Simulation summary

Formula, Symmetry, System, Method, Remark, Surface energy [J/m2]
tetragonal CaFeNiSi2(100), I-4m2, 9.7 Å slab, hybrid DFT (HSE06), doubtful: it includes the strain energy of another functional's geometry, 0.83
tetragonal titanium orthosilicate(100), P-421m, 4.4 Å slab, r2SCAN+D3(BJ)-ATM, -, 1.03
orthorhombic CrIr(100), Cmmm, 5.7 Å slab, DFT (r2SCAN), doubtful, 2.38
CsICl6, R-3m, "(11-20) surface, 10.0 Å film", r2SCAN+SOC, doubtful: it includes the strain energy of another functional's geometry, 0.04
trigonal AgAu2CoIn(11-20), P3m1, 6.5 Å slab, DFT-PBEsol, "doubtful: the cells may differ in a second way, such as a distortion that only some of them made, so their differences needn't come from the stated change", 1.09
sellaite (magnesium fluoride), -, "(110) slab, 13.1 Å slab", DFT (r2SCAN), -, 0.77
tetragonal CaRhSi(100), P4/nmm, 4.1 Å slab, mBEEF, doubtful: it includes the strain energy of another functional's geometry, 1.21
rhombohedral Mg3Rh4Ti(11-20), R-3m, 6.5 Å slab, PET-MAD-S 1.6 (machine-learned potential), -, 1.99
tetragonal YC2, I4/mmm, "(001) surface, 9.2 Å film", DFT (LDA), doubtful: it includes the strain energy of another functional's geometry, 1.36
hexagonal Ca2MgRh3(10-10), P63/mmc, 4.7 Å slab, r2SCAN+rVV10, -, 1.39
tetragonal Al4CoRu3(100), I4/mmm, 10.4 Å slab, r2SCAN+rVV10, -, 2.77
tetragonal Al4FeGe2Sc2(100), I4/mmm, 6.0 Å slab, DFT (r2SCAN), -, 1.54
tetragonal ordered MoGe0.5Si1.5(110), P4mm, 9.1 Å slab, rev-vdW-DF2, doubtful: it includes the strain energy of another functional's geometry, 2.31
monoclinic cadmium orthostannate(010), C2/m, 8.2 Å slab, MACE-MPA-0 (machine-learned potential), -, 0.86
orthorhombic GaO2Tl(010), Ima2, 12.0 Å slab, DFT (r2SCAN), -, 0.90
trigonal PdRh(11-20), P3m1, 5.4 Å slab, rev-vdW-DF2, doubtful: it includes the strain energy of another functional's geometry, 2.37
monoclinic HOSeY(100), P21/m, 5.1 Å slab, hybrid DFT (HSE06), -, 0.46
Ti3V2N4, C2/m, "(001) surface, 12.4 Å film", hybrid DFT (HSE06), doubtful: it includes the strain energy of another functional's geometry, 2.74
hexagonal close-packed ruthenium metal(10-11), -, 6.1 Å slab, DFT-PBEsol, -, 3.41
monoclinic CdMgSe4Zn2(010), Cm, 6.2 Å slab, DFT (r2SCAN), -, 0.45
cubic FeGeRuTi(110), F-43m, 4.2 Å slab, r2SCAN+rVV10, doubtful, 2.32
monoclinic AsPSr2Zn(100), P21/m, 21.1 Å slab, r2SCAN+rVV10, -, 0.53
monoclinic Ga2In3P3Sb2(010), Cm, 4.2 Å slab, hybrid DFT (HSE06), -, 0.42
vacancy-ordered double perovskite cesium tin(IV) bromide(111), Fm-3m, 12.5 Å slab, DFT-PBEsol, -, 0.07
monoclinic Ga2LaSr(010), P21/m, 8.7 Å slab, r2SCAN+SOC, doubtful: it includes the strain energy of another functional's geometry, 0.90
orthorhombic O4TaW(100), Pmn21, 6.9 Å slab, DFT-PBEsol, doubtful: the cell isn't fully relaxed, 1.53
Zr4RuRh, P4/mmm, "(101) surface, 12.5 Å film", OFR2, doubtful: it includes the strain energy of another functional's geometry, 2.04
tetragonal tripotassium vanadate(100), I-42m, 5.6 Å slab, DFT-PBEsol, -, 0.29
CaNiSiGe2, I4mm, "(100) surface, 6.3 Å film", DFT (LDA), doubtful: it includes the strain energy of another functional's geometry, 1.12
rhombohedral KRhSe2(11-20), R3m, 7.7 Å slab, DFT-PBEsol, -, 0.70
hexagonal MoNi3Pt3(0001), P63/m, 8.6 Å slab, EAM (force field), -, 2.20
monoclinic ordered Cd0.8Hg0.2O(100), C2/m, 4.8 Å slab, hybrid DFT (HSE06), doubtful: it includes the strain energy of another functional's geometry, 1.21